First-principles data

rev-vdW-DF2 gives Ir(CH2CHCH2)3 adsorbed on Ir(211) already carrying 7.7 O adatoms per square nanometre (slab cell with a surface area of 1.82 nm²) a shortest bond from adsorbate C to surface Ir of 2.17 Å, a longest Ir-C bond length within the adsorbate of 2.29 Å and a longest C-C bond length within the adsorbate of 1.48 Å.